DFT results

crystal	system	theory	remark	net spin on all the Al atoms [electrons]	net spin on all the O atoms [electrons]	net spin on all the Y atoms [electrons]	net spin on all the Zn atoms [electrons]
sapphire (aluminum(III) oxide)	Zn–Y complex (Zn_Al–Y_Al), spin-3/2 center with charge +2 and roughly C1 symmetry	DD-PBE0 on HSE06 geometries	the ground state is unsure	-0.07	3.04	0.01	0.01